{"compound": "AlBNP", "space_group": "No. 160", "system": "neutral interstitial oxygen (O_i), 64-atom cell, from the pure elements", "method": "HSE06+D3(BJ)", "remark": "doubtful: it includes the strain energy of another functional's geometry", "formation energy [eV]": -2.3}
{"compound": "Y5Ru2Au", "space_group": "No. 69", "system": "palladium incorporated on the gold sublattice (Pd_Au), 1 in 4", "method": "r2SCAN+SOC", "density of states within about 0.4 eV of the Fermi level [states/eV per atom]": 0.745}
{"compound": "LaO3", "space_group": "No. 63", "system": "(001) surface plane, 8.3 Å film", "method": "r2SCAN+SOC", "electron affinity [eV]": 3.6}
{"compound": "W2Mo9", "space_group": "C2/m", "system": "(001) surface, 10.9 Å film", "method": "PBEsol", "density of states within about 0.2 eV of the Fermi level [states/eV per atom]": 0.717}
{"compound": "Ba3Ti2MoO9", "space_group": "No. 164", "system": "neutral barium vacancy (V_Ba) (site 1 of 2), 30-atom cell", "method": "r2SCAN+rVV10", "density of states within about 0.4 eV of the Fermi level [states/eV per atom]": 0.242}
{"compound": "La4Bi2AsN2", "space_group": "No. 12", "method": "PET-OMat-S (machine-learned potential)", "remark": "without LO-TO splitting", "highest zone-center phonon frequency [cm⁻¹]": 525}
{"compound": "HfTi3Br10I2", "space_group": "Cm", "method": "r2SCAN+D3(BJ)", "remark": "doubtful", "mean distance from Ti to its 7 nearest neighbours [Å]": 2.684, "mean distance from Hf to its 7 nearest neighbours [Å]": 2.734}
{"compound": "MgCdZnSe3", "space_group": "P3m1", "system": "In substituting for Zn (site 2 of 2), 1 in 6", "method": "PBEsol", "remark": "doubtful", "net spin moment of the cell [μB]": 0.107, "largest spin moment on one atom [μB]": 0.022}